[RPBE] Σ = 11 (441)/(-2-25) asymmetrical tilt boundary about the [1-10] axis in f.c.c. rhodium (remark: the same calculation in r2SCAN missed its lab check; a lower structure may exist; may depend on the cell's size): GB energy = 1.061 J m-2
[r²SCAN] Σ9 (111)/(-1-15)[1-10] asymmetric tilt grain boundary in bcc W (remark: this method missed its lab check): GB energy = 2.903 J m-2, interface excess volume per area = 0.33 Å
[GGA-PBEsol] Σ31 (651)[-111] symmetric tilt grain boundary in CsCl-type RuAl (remark: not checked against measurements): GB energy = 1.571 J m-2
[GGA-PBEsol] Σ13 (320)[001] symmetric tilt grain boundary in rock-salt TiN (remark: not checked against measurements): GB energy = 2.161 J m-2
[RPBE] Σ = 25 (430) symmetric tilt boundary with a [001] tilt axis in fcc Au (remark: the same calculation in r2SCAN missed its lab check; may depend on the cell's size): GB energy = 0.244 J m-2
[r²SCAN] [1-10] Σ3 asymmetric tilt GB of face-centered cubic Ag, boundary plane (110)/(114) (remark: this method missed its lab check): GB energy = 0.278 J m-2, interface excess volume per area = 0.16 Å
[RPBE] Σ3 [1-10] tilt ATGB in fcc Cu with (11 11 -7) and (-1 -1 17) terminating planes (remark: the same calculation in r2SCAN missed its lab check): GB energy = 0.522 J m-2
[RPBE] hcp Ti (20-23)[1-210] symmetric tilt grain boundary (remark: the same calculation in r2SCAN missed its lab check): GB energy = 0.626 J m-2
[GGA-PBEsol] asymmetric 61.9° grain boundary (1 -5 5)/(-7 -1 1) (Σ17) in CsCl-type RhAl (remark: not checked against measurements): GB energy = 1.76 J m-2
[GGA-PBEsol] Σ59 (553)[1-10] symmetric tilt grain boundary in diamond-cubic Si (remark: not checked against measurements; may depend on the cell's size): GB energy = 0.371 J m-2
[RPA] the Σ9 (111)/(-1-15)[1-10] asymmetric tilt grain boundary in diamond-cubic C (remark: not checked against measurements; a coarse k-mesh; the boundary was relaxed in a higher electronic state): GB energy = 3.617 J m-2
[RPBE] the Σ39 (752)[-111] symmetric tilt grain boundary in fcc Al (remark: the same calculation in r2SCAN missed its lab check): GB energy = 0.486 J m-2
[r²SCAN] Σ59 (3 3 10)[1-10] symmetric tilt grain boundary in bcc Ta (remark: this method missed its lab check; may include another fault beside the boundary; may depend on the cell's size): GB energy = 1.341 J m-2, interface excess volume per area = 0.20 Å
[RPBE] the asymmetric 91° grain boundary (9 -1 2)/(0 1 -5) in C11b WSi2 (remark: not checked against measurements; a lower structure may exist): GB energy = 2.02 J m-2
[GGA-PBEsol] the (10-11)[1-210] symmetric tilt grain boundary in hcp Os (remark: the same calculation in r2SCAN missed its lab check): GB energy = 0.789 J m-2
[GGA-PBEsol] hcp Zr (22-45)[1-100] symmetric tilt grain boundary (remark: the same calculation in r2SCAN missed its lab check; may depend on the cell's size; the boundary is a wide layer): GB energy = 0.606 J m-2
[GGA-PBEsol] asymmetric Σ3 (552)//(112) tilt boundary about [1-10] in BCC Fe (remark: the same calculation in r2SCAN missed its lab check; the boundary has opposed moments): GB energy = 1.848 J m-2
[RPBE] Σ3 (111)[1-10] symmetric tilt grain boundary in rock-salt HfN (remark: not checked against measurements; sensitive to the k-points; the bicrystal lies below the perfect crystal): GB energy = -0.040 J m-2
[RPBE] the (10-16)[1-210] symmetric tilt grain boundary in hcp Re (remark: the same calculation in r2SCAN missed its lab check; may depend on the cell's size): GB energy = 1.533 J m-2
[r²SCAN] asymmetric 22.6° grain boundary (13 -11 3)/(7 13 -9) (Σ13) in fluorite CoSi2 (remark: not checked against measurements): GB energy = 1.11 J m-2
[RPBE] Σ59 (7-13)[11-2] symmetric tilt grain boundary in CsCl-type NiAl (remark: not checked against measurements): GB energy = 1.097 J m-2
[RPBE] asymmetric 52.2° grain boundary (3 -4 0)/(2 -11 10) (Σ75) in bcc Nb (remark: not checked against measurements; may depend on the cell's size): GB energy = 0.98 J m-2
[RPBE] the (501)[010] symmetric tilt grain boundary in θ-CuAl2 (remark: not checked against measurements): GB energy = 0.391 J m-2
[RPBE] the asymmetric 52.2° grain boundary (5 -11 3)/(-5 -9 7) (Σ31) in fluorite NiSi2 (remark: not checked against measurements): GB energy = 0.81 J m-2